First-principles data

monoclinic ZrO2 [P21/c], Os on Zr's site, net spin 2 μB at charge +2 and 3 μB at charge +1 by HISS -> mass-weighted displacement ΔQ between the charge states (+2/+1) 4.84 amu^½ Å, largest displacement of an atom between the charge states (+2/+1) 0.53 Å
Ti-site co-substituted SrTiO3 perovskite (1 Mg + 1 W, 4-f.u. cell), most stable ordering identified (P-1), optimized at zero stress by HSE06 on r²SCAN+rVV10 geometries (remark: not checked against measurements; its symmetry isn't settled) -> theoretical band gap 3.7 eV
reaction MoF* → Mo* + F* on Mo(110) precovered with 10.7 F per nm², supercell area of 1.12 nm² by r²SCAN+rVV10//rev-vdW-DF2 (remark: this method puts whole depositions too far uphill; the layer rearranges into a higher form than its reference, and a lower one may exist; the layer has a lower arrangement that the search missed) -> reaction energy (each species adsorbed separately) 0.22 eV
magnesium–niobium neutral-atom pair in isolation, screened-to-unscreened ratio of the internuclear potential, for the lowest state found by scalar-relativistic r²SCAN (remark: not checked against measurements) -> screening function (0.2 Å apart) 0.261, screening function (0.25 Å apart) 0.201, screening function (0.3 Å apart) 0.157, screening function (0.35 Å apart) 0.126, screening function (0.4 Å apart) 0.103, screening function (0.45 Å apart) 0.0855
clean a-InGaZnO4 slab, C atom (bonded to H, 2 C and Pt; one of 3 alike) of intact adsorbed Pt(MeCp)Me3, θ = 0.86 nm⁻² by r²SCAN+rVV10 (remark: one small patch, and a learned potential made the glass) -> bond length C-H 1.08 Å, shortest bond length C-C 1.42 Å, longest bond length C-C 1.45 Å, bond length C-Pt 2.37 Å, height above the adsorbate-free surface's top heavy atom 1.0 Å
oxidation by aqueous HOCl of the Si–Si bond in silicon modeled as a SiH2(SiH3)–SiH3 cluster, concerted oxidation with 3 additional explicit waters, etchant concentration 1 mol L⁻¹ by PBE0-D3(BJ)/SMD//B3LYP-D4 (remark: this method missed its lab check) -> Gibbs energy barrier at 25 °C (largest rise from the reactants or any minimum reached first) 96.9 kJ/mol, log10 of the Eyring rate per bond in s⁻¹ (25 °C, 1 mol/L of etchant) -4.2
junction of two C11b-phase WSi2(110) electrodes with interfacial C at an areal density of 7.1 atoms nm⁻², written bottom/top, parallel close-packed rows by DFT-PBEsol (remark: the same calculation in r2SCAN missed its lab check; an idealized interface; the parted faces rebuild; a lower structure may exist) -> work of separation (at the weakest cut) 3.77 J/m²
the gas-phase dissociative ionization e⁻ + 1-C4F8 → CF3CFCFCF2⁺ + F + 2 e⁻, parent molecule: octafluoro-1-butene by r²SCAN-D4//ωB97X-D3(BJ) -> thermochemical threshold energy at 0 K 12.67 eV